Simulation summary

Within PBE, a neutral Mn vacancy in CaMnCoP₂ (space group I4̄m2, no. 119) (25-atom host supercell, chemical potentials taken from the elemental phases) (remark: doubtful: it includes the strain energy of another functional's geometry) is found to have an E_f of 0.93 eV.

Within r²SCAN+SOC, neutral H at an interstitial site in 1T-PtTe₂ (27-atom cell, Pt-rich growth conditions) (remark: doubtful: it includes the strain energy of another functional's geometry) is found to have an E_f of 0.86 eV.

A neutral Ga vacancy (site 2 of 3) in Ga₃Al₃P₂As₄ (space group P3m1, no. 156) (36-atom host supercell, chemical potentials taken from the elemental phases) was studied in PBEsol (remark: doubtful), where its E_f equals 3.16 eV.

Within PBEsol, a neutral Pd interstitial in L12 LaPd3 (space group Pm-3m) (32-atom cell, Pd-rich) is found to have an E_f of 0.27 eV.

A neutral Zn vacancy in ordered Cd₀.₅Zn₀.₅GeO₃ (space group R3, no. 146) (40-atom host supercell, chemical potentials taken from the elemental phases) was studied in WC (remark: doubtful: it includes the strain energy of another functional's geometry), where its E_f equals 6.09 eV.

A neutral Ru interstitial in YRu2Si2 (space group I4/mmm) (25-atom cell, from the pure elements) was studied in rev-vdW-DF2 (remark: doubtful: it includes the strain energy of another functional's geometry), where its E_f equals 2.99 eV.

Within SevenNet-l3i5+D3(BJ) (machine-learned potential), a neutral Ba vacancy in BaSrPI (space group R3m, no. 160) (28-atom host supercell, chemical potentials taken from the elemental phases) is found to have an E_f of 3.61 eV.

A neutral Ge antisite on the Te site (next to 3 Bi and 3 Sb) in a sheet of GeBiSbTe₄ (28-atom host supercell, chemical potentials taken from the elemental phases) was studied in MACE-MPA-0 (machine-learned potential), where its E_f equals 1.31 eV.

A neutral Se vacancy in ordered Cd₀.₇₅Hg₀.₂₅S₀.₂₅Te₀.₅Se₀.₂₅ (space group Cm, no. 8) (32-atom host supercell, chemical potentials taken from the elemental phases) was studied in r²SCAN+D3(BJ)-ATM (remark: doubtful: it includes the strain energy of another functional's geometry), where its E_f equals 2.18 eV.

A neutral Sn-on-As antisite in rock-salt SnAs (space group Fm-3m) (32-atom cell, As-rich) was studied in LDA (remark: doubtful: it includes the strain energy of another functional's geometry), where its E_f equals 0.62 eV.

Within PET-OMat-S (machine-learned potential), a neutral P-on-In antisite in Pt10In2AsP (space group Pmmm) (28-atom cell, from the pure elements) is found to have an E_f of 1.83 eV.

Within AM05, neutral Li at an interstitial site in CaIn₂As₂ (space group P6₃/mmc, no. 194) (30-atom host supercell, chemical potentials taken from the elemental phases) (remark: doubtful: it includes the strain energy of another functional's geometry) is found to have an E_f of 0.02 eV.